- EuAgTeF (space group P4/nmm): DFT-r2SCAN formation energy from the elements -2.1 eV per atom
- Mg<sub>3</sub>SnTe<sub>4</sub> (space group #166): MACE-MPA-0 (machine-learned potential) formation energy from the elements -0.7 eV per atom
- GaAlP<sub>2</sub> (space group #11): MS2 (remark: doubtful: it includes the strain energy of another functional's geometry) formation energy from the elements -0.4 eV per atom
- Cd<sub>3</sub>HgSe<sub>2</sub>Te<sub>2</sub> (space group #156): vdW-DF2 formation energy from the elements -0.4 eV per atom
- Sb3Al2P3As2 (space group Imm2): MACE-MPA-0 (machine-learned potential) formation energy from the elements 0.0 eV per atom
- Cs<sub>3</sub>RbAuBr<sub>3</sub> (space group #38): PET-OMat-S (machine-learned potential) formation energy from the elements -1.5 eV per atom
- Ba<sub>2</sub>SrAs<sub>2</sub>O<sub>8</sub> (space group #166): r²SCAN+D3(BJ) (remark: doubtful: it includes the strain energy of another functional's geometry) formation energy from the elements -2.6 eV per atom
- CaAg<sub>4</sub>Zn<sub>2</sub> (space group #139): MACE-MPA-0 (machine-learned potential) formation energy from the elements -0.2 eV per atom
- Hg<sub>2</sub>Zn<sub>4</sub>S<sub>3</sub>Se<sub>3</sub> (space group #156): PET-OMAD-S (machine-learned potential) formation energy from the elements -0.5 eV per atom
- CdZn3Se3Te (space group Cm): DFT-PBEsol formation energy from the elements -0.5 eV per atom
- Ba<sub>4</sub>Cu<sub>3</sub>Au (space group #187): DFT-r2SCAN formation energy from the elements -0.2 eV per atom
- strontium orthogermanate (space group #139): MACE-MPA-0 (machine-learned potential) formation energy from the elements -2.6 eV per atom
- MoIr<sub>4</sub>Al<sub>5</sub> (space group #123): OFR2 formation energy from the elements -0.8 eV per atom
- Ta2NbIr (space group Fm-3m): DFT-r2SCAN formation energy from the elements -0.4 eV per atom
- Cu<sub>4</sub>Ni (space group #12): SevenNet-l3i5 (machine-learned potential) formation energy from the elements 0.0 eV per atom
- SnSi5 (space group P3m1): DFT-HSE06 formation energy from the elements 0.1 eV per atom